{"formula": "AgBaMg", "sg": "Pnma, orthorhombic", "case": "(001) face, 9.0 Å film", "xc": "r2SCAN+SOC", "work function [eV]": 2.2}
{"formula": "CoRu3V4", "sg": "P4/mmm, tetragonal", "case": "(110) face, 6.3 Å film", "xc": "r²SCAN", "remark": "doubtful", "work function [eV]": 4.7}
{"formula": "Au3In2Pt", "sg": "C2/m, monoclinic", "case": "(100) face, 6.3 Å film", "xc": "r2SCAN+SOC", "work function [eV]": 4.5}
{"formula": "Ba3Pd4Zn4", "sg": "I-43m", "case": "(100) surface, 7.9 Å film", "xc": "LDA", "work function [eV]": 4.0}
{"formula": "GeNi5", "sg": "Cmmm, orthorhombic", "case": "(010) face, 10.4 Å film", "xc": "HSE06", "remark": "doubtful: the run may have ended in a false, metastable or unconverged electronic or spin state", "work function [eV]": 4.5}
{"formula": "CoPSe", "sg": "Pbca", "case": "(001) surface, 5.5 Å film", "xc": "PBEsol", "work function [eV]": 4.9}
{"formula": "TiW3", "sg": "Fm-3m, cubic", "case": "(110) face, 8.9 Å film", "xc": "HSE06", "work function [eV]": 4.9}
{"formula": "SrRhBi", "sg": "P21/m", "case": "(010) surface, 11.3 Å film", "xc": "HSE06", "work function [eV]": 3.3}
{"formula": "Sr2MgZn", "case": "(110) film, about 14 Å thick (on the ordered crystal's own axes), with Hg for the outermost Zn", "xc": "r²SCAN", "work function [eV]": 2.8}
{"formula": "AgCuMg4", "sg": "I422, tetragonal", "case": "(100) face, 13.0 Å film", "xc": "PBEsol", "work function [eV]": 3.5}
{"formula": "In4ScY3", "case": "(110) film, about 10 Å thick", "xc": "HSE06", "work function [eV]": 3.6}
{"formula": "Mo3Ta", "sg": "Fm-3m, cubic", "case": "(110) face, 8.9 Å film", "xc": "r²SCAN", "work function [eV]": 4.6}
{"formula": "B3W4", "sg": "C2/m, monoclinic", "case": "(110) face, 11.8 Å film", "xc": "PBEsol", "work function [eV]": 4.1}
{"formula": "AgPdZr", "sg": "P63/mmc, hexagonal", "case": "(11-20) face, 4.7 Å film", "xc": "HSE03", "remark": "doubtful", "work function [eV]": 4.2}
{"formula": "Al3MnSi2Y3", "sg": "P-62m, hexagonal", "case": "(10-10) face, 5.9 Å film", "xc": "r²SCAN", "remark": "not the ground state", "work function [eV]": 3.2}
{"formula": "BaInSr", "sg": "F-43m, cubic", "case": "(110) face, 11.5 Å film", "xc": "r2SCAN+SOC", "work function [eV]": 2.7}